orthorhombic Ag₅Se₄Sr in Immm, #71, (1 0 0) surface plane, 4.2 Å slab by DFT (PBEsol) => WF 4.77 eV